Compound & System & Functional & Remark & Energy of the proposed path's top relative to the gas-phase reactant [eV] \\
\hline
fragmentation of surface-bound Al(C$_{2}$H$_{5}$)$_{3}$ into surface-bound Al(C$_{2}$H$_{5}$)$_{2}$ and C$_{2}$H$_{5}$ on CoAl(110) with Al/Co termination and a pre-existing Co adlayer of 17.6 atoms nm⁻² & slab cell with a surface area of 0.91 nm² & RPBE//rev-vdW-DF2 & the barrier may be far too high, as the path may not begin at the reactant's lowest pose; may include the slab's own magnetism; the barrier may be far too high, as the top wasn't joined to the reactant; the barrier may be too low, as DFT didn't follow the whole path; no saddle, as the path falls straight to the products & 1.32 \\